First-principles data

titanium molybdenum ruthenium phosphide TiMoRu₂P₂ [P2₁/m], (1 0 0) surface
functional: PET-MAD, on structures that it relaxed and DFT didn't
remark: on (100), nearest to Ru and Ti
dissociative adsorption energy of N₂ with fragments on neighboring sites, relaxed and evaluated with a machine-learned potential: -1.51 eV

lanthanum rhodium copper arsenide La₂RhCuAs₂ [P-6m2], (10-12) surface
functional: PET-MAD, on structures that it relaxed and DFT didn't
remark: on the CuAs side of (10−12), nearest to As and Cu
dissociative adsorption energy of N₂ with fragments on neighboring sites, relaxed and evaluated with a machine-learned potential: 0.08 eV

HfCoP [Pnma], (012) surface
functional: PET-MAD, on structures that it relaxed and DFT didn't
remark: on (012), nearest to Co
dissociative adsorption energy of N₂ with fragments on neighboring sites, relaxed and evaluated with a machine-learned potential: -3.56 eV